Simulation summary

Task: estimate the GFN1-xTB (tight binding) result for ordered Ge₀.₂₅Si₀.₇₅ (Pmma, no. 51) (-1% uniaxial deformation along [100]).
Answer: volume 22.4 Å³ per atom